DFT results

Q: What does HSE06 at r²SCAN's lattice give for interstitial O (O_i) in α-quartz SiO2 (C1-symmetric defect with net charge +1)?
A: The O-O bond distance at the defect site is 1.300 angstrom.